r²SCAN+rVV10 run on clean Ru(0001) surface, Br atom (bonded to 3 Ru of the surface) of reacted HBr (split into Br (on Ru) and H (on Ru)), coverage 0.99 × 10¹⁴ cm⁻² (remark: other products may be lower) finished: bromine–ruthenium bond distance to the surface = 2.59 Å, vertical offset Δz from the highest non-H atom of the pre-adsorption surface = 2.1 Å